## P (phosphorus) (space group P2/m), [010] axis strained uniaxially by +1%
r²SCAN+D3(BJ) results
lowest zone-center optical phonon frequency (negative if imaginary): 158.3 cm⁻¹

## CaB2Se4 (space group Cccm)
r²SCAN+rVV10 results
calculated bandgap energy: 1.64 eV

## CSe2 (carbon diselenide) (space group Cmce), P = 1.5 GPa
DFT-LDA results
remark: without LO-TO splitting
top zone-centre optical mode: 1287 cm⁻¹

## BaIr2P2 (space group I4/mmm)
HSE results
DOS near E_F (about ±0.2 eV): 0.420 states/eV per atom

## lanthanum cobalt silicide (LaCoSi) (space group I41md), using the LaPdSi cell parameters
GGA-PBEsol results
DOS near E_F (about ±0.2 eV): 1.143 states/eV per atom

## magnesium zinc arsenide (Mg2ZnAs2) (space group P3m1)
GGA-PBEsol results
E_form: -0.46 eV/atom

## GePb3C3Sn (space group Amm2)
r²SCAN results
E_form: 1.15 eV/atom

## ordered Hf0.25Ti0.75N (space group I4/mmm)
r²SCAN results
unit-cell parameter a: 4.328 angstrom
lattice parameter c: 8.626 angstrom
ρ: 7.772 g/cm^3
average distance from each atom to its closest neighbor: 2.147 angstrom

## Tl2PtBr5Cl (space group I4mm)
r²SCAN results
highest Gamma-point phonon wavenumber of the calculated cell: 311.4 cm⁻¹

## NaAgHgGeSSe3 (space group P1)
GGA-PBEsol results
conduction-band effective mass: 0.10 m_e

## RhAl3S6 (space group R-3), +1.6% uniaxial strain along [0001]
r²SCAN results
ε_s: 15.7

## HfTiSe2Te2 (space group Pm), ε_biax = +1.5% in the (100) plane, all other strains zero
HSE06+D3(BJ) results
calculated bandgap energy: 0.00 eV